Computed values

the study of doping limits (r²SCAN, against HSE06's band edges) gives CuCdGaS3 (space group Cm, no. 8) an n-type doping limit below the conduction band minimum of 0.14 eV, an E_pin(p-type) − E_VBM of -0.07 eV and a lower of the n-type and p-type doping limits of -0.07 eV.

r²SCAN+rVV10 predicts that Mg2HgSe3 (space group P-4m2) has a density ρ of 4.98 g/cc, a signed distance to the hull of all other phases (positive above) of 31 meV/atom and a crystal binding energy relative to isolated atoms of 3.12 eV/atom.

r2SCAN predicts that PtGa (space group P4/mmm, no. 123) has a density ρ of 14.81 g/cc, a signed distance to the hull of all other phases (positive above) of 218 meV/atom, a crystal binding energy relative to isolated atoms of 4.75 eV/atom and a total DOS at the Fermi energy of 0.37 per eV per atom.

r²SCAN+rVV10 predicts that Mg2CdS3 (space group C2/m, no. 12) has a magnetic moment per atom of 0.00 μ_B/atom.

r2SCAN predicts that a (10-1) slab of Ti2FeRu4RhB2 (space group P2/m, no. 10) has a ΔE_H2O* (r2SCAN) of -1.07 eV, a ΔE_NH3* (r2SCAN) of -1.29 eV and an E_ads(H2O) − E_ads(NH3) (r2SCAN) of 0.213 eV.

r2SCAN predicts that ordered InSb0.5P0.5 (space group I-42d, no. 122) has a shear modulus of elasticity of 28 GPa and an E-modulus of 71 GPa.

r2SCAN gives BaSc2Si3O10 (space group P2_1/m, no. 11) a density ρ of 3.93 g/cc, a signed distance to the hull of all other phases (positive above) of -6 meV/atom and a crystal binding energy relative to isolated atoms of 6.67 eV/atom.

r2SCAN gives the hydrogen interstitial (H_i) in arsenopyrite-type IrN2 a H–host binding energy for a single guest atom of -1.75 eV, a relaxation volume of one H interstitial of 3.7 Å^3 and a net cell magnetic moment change ΔM for one added H atom of 1 μB.

r2SCAN predicts that a (114) slab of Nb5Si2As (space group I4/mcm, no. 140) has a specific surface energy of 2.22 J/m^2.

r²SCAN+rVV10 gives Ba5As2O2 (space group C2/m, no. 12) a B0 of 35 GPa.

the study of adsorption in HSE06 (starting from r²SCAN+rVV10's structures) gives the (10-10) surface of Rb4Au6Se3S2 (space group P31m) a CO adsorption energy (HSE06) of -0.18 eV.

r²SCAN+U+rVV10 gives Ca4Fe9O17 (space group P1, no. 1) an atomic volume of 11.7 Å^3/atom.